We ran r2SCAN ΔSCF on r2SCAN+rVV10 geometries on a surface Ru atom (bonded to 9 Ru, and to Br of the adsorbate; 1.2 Å below the adsorbate-free surface's top heavy atom) beside intact adsorbed HBr on (2×2)-O_hcp/Ru(0001) at θ_O = 0.25 (coverage 0.99 per nm²) (remark: at best metastable, as a reacted form is lower) and found that its binding energy of the Ru 3d5/2 photoemission line (zero at the Fermi level, calibrated using one measured line) is 279.60 eV, its Ru 3d5/2 relative binding energy (substrate line set to zero) is -0.40 eV, its initial-state component of the Ru 3d5/2 binding energy shift with respect to the substrate line is -0.37 eV and its final-state component of the Ru 3d5/2 CLS (referenced to the substrate line) is -0.03 eV.
We ran HSE06 ΔSCF on r2SCAN+rVV10 geometries on a C atom (in a molecule with no bond to the surface; bonded to 3 H and Si; one of 6 alike) of intact adsorbed SiMe3(NHSiMe3) on amorphous InGaZnO₄ with 6.9 OH groups/nm² (coverage 0.86 per nm²) (remark: its lab check passed, but had no case like this; one small patch, and a learned potential made the glass; the surface is metastable, as it has a lower form) and found that its C 1s XPS binding energy referred to the vacuum level of the surface before adsorption and calibrated to a single measured peak is 289.33 eV.
We ran PBEsol ΔSCF on r2SCAN+rVV10 geometries on an O atom (in OH; bonded to H, and to C of the surface; donating an H bond to O) of reacted O3 (split into CH3O (with CH3 from the slab, with no bond to the surface) and O2 (on C and Si)) on amorphous SiO2 with 4.1 Si-CH3 per nm² (coverage 0.69 per nm²) (remark: not checked against measurements; one small patch, and a learned potential made the glass; other products may be lower) and found that its O 1s BE shift (reference: O attached to O in O₃ vapor) is -3.54 eV.
When a substitutional C atom paired with a H interstitial defect in Si (silicon) (net spin 1 μB at charge 0 and 0 μB at charge -1) is calculated with DD-r2SCAN (remark: such barriers missed their lab check, and real ones can be far lower), the classical electron capture barrier at charge 0 from the configuration coordinate diagram is 0.00 eV and the Marcus activation energy for electron capture by the defect in charge state 0 is 0.00 eV.
When a B atom (bonded to 3 C, and to N of the surface) of intact adsorbed BMe3 on β-Si3N4(0001) with 6.0 NH2 and 6.0 NH per nm² (coverage 0.67 per nm²) is calculated with r2SCAN ΔSCF on r2SCAN+rVV10 geometries (remark: not checked against measurements), the core-level B 1s binding-energy shift (relative to B bonded to 3 C in gaseous BMe3) is -3.69 eV, the initial-state part of the B 1s shift (relative to B bonded to 3 C in gaseous BMe3) is -1.96 eV and the final-state (screening) part of the B 1s shift (relative to B bonded to 3 C in gaseous BMe3) is -1.73 eV.
We ran r2SCAN on an extra Rh atom in amorphous HfSiO4 (charge +1, mean over cells) (remark: a learned potential made the glass) and found that its atoms-in-molecules charge of Rh in the pre-migration state is 0.73 e, its total magnetization at the starting point of the migration path is 2 Bohr magnetons, its distance between Rh and the closest neighboring atom in the initial configuration for migration is 2.26 Å and its lattice strain energy of the amorphous network before the migration jump is 0.42 eV.
We ran PBEsol on HSE06 geometries on an O vacancy in theta-alumina (charge +1, spin 1/2, on the O site with 3 Al at a mean 1.83 Å, about Cs symmetry, nucleus: Al with 3 O at 1.74 to 1.77 Å, with the most spin) (remark: this charge is never the stable one; the isotropic part lacks core polarization) and found that its a_iso(²⁷Al) is 445 MHz and its ²⁷Al anisotropic hyperfine constant b (A∥ = a + 2b) is 26.2 MHz.
We ran transition-state theory on HSE06-D3(BJ)//r2SCAN+rVV10 on AsH3 adsorbed on amorphous HfO₂ with 6.7 OH/nm² (1.19 nm² cell, gas at 10 Pa) (remark: not checked against measurements; one patch of a glass that a learned potential made) and found that its log10 θ_eq of the intact molecule at 250 °C, neglecting reactions is -4.8.